First-principles data

Formula & Symmetry & System & Method & Mean distance from Hf to its 7 nearest neighbours [Å] & Mean distance from Zr to its 7 nearest neighbours [Å] \\
\hline
ordered Hf1.5Zr1.5Pt2Ni & Pm & periodic 1/1 multilayer & r2SCAN & 2.788 & 2.793 \\